First-principles data

Ag3TiTe4 (space group Cmmm) was studied in r2SCAN+rVV10, with independent particles, where its film extinction coefficient at 365 nm equals 1.99 and its Re(ñ) of the film at 365 nm equals 2.50.
Within the Boltzmann equation for a metal (r2SCAN, scaled by Ziman's formula, with PBEsol's spin-orbit correction), ordered Hf0.25Zr0.75C (space group Pm-3m) is found to have a phonon-limited electrical resistivity at 77 K from the Ziman formula of 0.92 uOhm cm.
orthorhombic copper zinc germanium sulfide was studied in a fit to the RPA's screening (on r2SCAN's bands), where its inverse screening length equals 1.29 Å⁻¹.
MgGa2SnN4 (space group I-42m) was studied in a calculation of effective masses (r2SCAN on HSE06's structure, without spin-orbit coupling), where its magnitude of the exchange splitting of the conduction band edge equals 0.00 eV, its CB to CB+1 separation ΔE at the CBM k-point equals 1.97 eV, its minimum splitting between the top two valence bands near the VBM equals 0.00 eV, its smallest principal effective mass of holes equals 1.14 m_e, its largest principal effective mass of holes equals 1.17 m_e and its magnitude of the exchange splitting of the valence band edge equals 0.00 eV.